First-principles data

Crystal; System; Theory; Remark; Result
α-alumina; hydrogen in an interstitial position paired with substitutional hafnium on the aluminum site, charge +1, spin 1/2, about C1 symmetry, nucleus: O with 3 Al at 1.86 to 1.99 Å, 1 Hf at 2.00 Å and 1 H at 2.10 Å, 2.1 Å from the atom with the most spin, mean of 2 alike; HSE06 hybrid DFT; this charge is never the stable one; "isotropic ¹⁷O hyperfine coupling a -9.40 MHz; axial ¹⁷O hyperfine coupling b (A∥ = a + 2b) -7.74 MHz; net spin on the atom (in its Voronoi cell) 0.040 electrons; net s spin on the atom (in its PAW sphere) 0.001 electrons; net p spin on the atom (in its PAW sphere) 0.033 electrons"
m-zirconia; substitutional nitrogen on the oxygen site paired with substitutional hafnium on the zirconium site, charge +2, spin 1/2, on the O site with 3 Zr at a mean 2.09 Å, about C1 symmetry, nucleus: O with 1 Hf at 2.13 Å and 3 Zr at 2.14 to 2.29 Å, 2.61 Å from the atom with the most spin; r2SCAN on HSE06 geometries; in a test radical the isotropic part was over 25% off the all-electron value; "isotropic ¹⁷O hyperfine coupling a -3.86 MHz; axial ¹⁷O hyperfine coupling b (A∥ = a + 2b) -2.34 MHz"